First-principles data

Calculations on cubic LiVRh$_6$B (space group F$\bar{4}$3m) with the learned potential PET-OMATPES, at its own relaxed structure and not DFT's yield a volume V from ML-potential-only geometry optimization of 13.02 Å³ per atom, a formation energy E$_f$ from a purely MLIP-based relaxation of -0.300 eV/atom and a ΔE$_{hull}$ from MLFF-only structural relaxation of 95 meV per atom. Calculations on rhombohedral LiCaAlO$_6$H$_6$ (space group R3) with a learned potential, which relaxed it where DFT didn't yield a volume V from ML-potential-only geometry optimization of 7.99 Å³ per atom, a formation energy E$_f$ from a purely MLIP-based relaxation of -1.958 eV/atom and a ΔE$_{hull}$ from MLFF-only structural relaxation of 25 meV per atom. Calculations on orthorhombic CsAgYCl$_5$ (space group Ima2) with the learned potential PET-MAD, at its own relaxed structure and not DFT's yield a volume V from ML-potential-only geometry optimization of 27.36 Å³ per atom, a formation energy E$_f$ from a purely MLIP-based relaxation of -2.055 eV/atom and a ΔE$_{hull}$ from MLFF-only structural relaxation of 60 meV per atom. With a learned potential, which relaxed it where DFT didn't, we obtain for cubic TiVFe$_4$ (space group F$\bar{4}$3m) a volume V from ML-potential-only geometry optimization of 12.57 Å³ per atom, a formation energy E$_f$ from a purely MLIP-based relaxation of -0.081 eV/atom and a ΔE$_{hull}$ from MLFF-only structural relaxation of 76 meV per atom. Calculations on YO2H (space group Aea2) with a learned potential, which relaxed it where DFT didn't yield a volume V from ML-potential-only geometry optimization of 10.99 Å³ per atom, a formation energy E$_f$ from a purely MLIP-based relaxation of -2.898 eV/atom and a ΔE$_{hull}$ from MLFF-only structural relaxation of 69 meV per atom. Calculations on orthorhombic Cr$_2$S$_2$Cl (space group Pnma) with a learned potential, which relaxed it where DFT didn't yield a volume V from ML-potential-only geometry optimization of 18.39 Å³ per atom, a formation energy E$_f$ from a purely MLIP-based relaxation of -0.967 eV/atom and a ΔE$_{hull}$ from MLFF-only structural relaxation of 60 meV per atom. With the learned potential PET-MAD, at its own relaxed structure and not DFT's, we obtain for trigonal Ta$_2$BTe$_2$ (space group P$\bar{3}$m1) a volume V from ML-potential-only geometry optimization of 20.47 Å³ per atom, a formation energy E$_f$ from a purely MLIP-based relaxation of -0.582 eV/atom and a ΔE$_{hull}$ from MLFF-only structural relaxation of 33 meV per atom. With a learned potential, which relaxed it where DFT didn't, we obtain for triclinic CaCl$_2$O$_8$ (space group P$\bar{1}$) a volume V from ML-potential-only geometry optimization of 14.29 Å³ per atom, a formation energy E$_f$ from a purely MLIP-based relaxation of -0.695 eV/atom and a ΔE$_{hull}$ from MLFF-only structural relaxation of 104 meV per atom. Calculations on cubic NaCaN (space group F$\bar{4}$3m) with a learned potential, which relaxed it where DFT didn't yield a volume V from ML-potential-only geometry optimization of 16.35 Å³ per atom, a formation energy E$_f$ from a purely MLIP-based relaxation of -0.376 eV/atom and a ΔE$_{hull}$ from MLFF-only structural relaxation of 101 meV per atom. Calculations on monoclinic PbCuF$_4$ (space group P2$_1$/c) with the learned potential PET-MAD, at its own relaxed structure and not DFT's yield a volume V from ML-potential-only geometry optimization of 14.54 Å³ per atom, a formation energy E$_f$ from a purely MLIP-based relaxation of -2.099 eV/atom and a ΔE$_{hull}$ from MLFF-only structural relaxation of 44 meV per atom. Calculations on rhombohedral KGa$_3$O$_5$ (space group R32) with the learned potential PET-MAD, at its own relaxed structure and not DFT's yield a volume V from ML-potential-only geometry optimization of 11.21 Å³ per atom, a formation energy E$_f$ from a purely MLIP-based relaxation of -2.059 eV/atom and a ΔE$_{hull}$ from MLFF-only structural relaxation of 16 meV per atom. With a learned potential, which relaxed it where DFT didn't, we obtain for monoclinic V$_2$O$_5$ (space group P2$_1$/m) a volume V from ML-potential-only geometry optimization of 11.20 Å³ per atom, a formation energy E$_f$ from a purely MLIP-based relaxation of -2.320 eV/atom and a ΔE$_{hull}$ from MLFF-only structural relaxation of 7 meV per atom.